Simulation summary

PBEsol, quasi-harmonic to first order predicts that YB2C2 (space group P4/mbm, no. 127) has an axial thermal expansivity in the c direction at 300 K from DFT-PBEsol of 15.4 ppm/K.